Simulation summary

[HSE06] Al in place of Si at the interface of C49-TiSi2(021) on Si(110), 1.19×10¹⁴ per cm² (remark: an idealized interface; the same calculation in r2SCAN failed its lab check): ΔΦBn (doped − undoped) = 0.13 eV
[r²SCAN] Ge→As substitution at the NiGe(001)/Ge(001) junction interface, 1.03×10¹⁴ per cm² (remark: the Fermi level reaches a band edge; an idealized interface; this method failed its lab check): ΔΦBn (doped − undoped) = -0.04 eV